Compound & Symmetry & Case & Theory & Remark & Result \\
\hline
layered hexagonal (held flat) ZnO with Na on 8.33% of the cation sites and compensating vacancies on 4.17% of the O sites & - & stress-free, one quasi-random Zn44Na4O46 cell & LDA & not checked against measurements & energy relative to the wurtzite phase 93.0 meV per formula unit \\
monoclinic HfO2 & P21/c & Nb on Hf's site next to interstitial H, charge 0, atom: O with 1 Nb at 1.96 Å and 2 Hf at 2.09 to 2.18 Å, 2.0 Å from the defect & HSE06 ΔSCF on r2SCAN geometries & such values missed their lab check & core-level O 1s binding-energy shift (relative to the same site in the perfect crystal) 0.29 eV; core-level O 1s binding-energy shift (relative to the mean over O's sites in the perfect crystal) 0.03 eV \\
PtAl & No. 198 & substrate-free layer, 1.22 nm thick, parallel to the (100) plane, 10-atomic-layer slab, both sides Al/Pt-terminated and cleaved 0.92 Å above the next Al/Pt plane, top side covered by an ordered F overlayer (4.2 atoms nm⁻²), at 300 K, current parallel to the more conductive in-plane <100> axis & PBEsol on rescaled r2SCAN geometries & not checked against measurements & ballistic conductance per width 4.24 G₀/nm; ballistic conductance per cross-sectional area 0.270 ×10¹⁵ S/m²; ratio to the bulk's ballistic conductance per area 1.29; ratio to the bulk's conductivity (at the same constant relaxation time) 1.17; ratio to the clean film's ballistic conductance (along the same crystal direction) 0.848 \\
In-Ga-Zn oxide (amorphous, 3:2:1 metal atomic ratio) & - & O atom (bonded to 2 In and 1 Ga; 3.63 Å from the defect) at an O vacancy (charge +2; the missing O was bonded to 4 In; nearest metals In at 2.2 Å, In at 2.4 Å, In at 2.5 Å, In at 2.5 Å and In at 3.0 Å) & LAK on r2SCAN geometries & such values missed their lab check; a learned potential made the glass; the sign means little, as η is near 1 & quadrupole coupling C_Q of ¹⁷O 5.01 MHz \\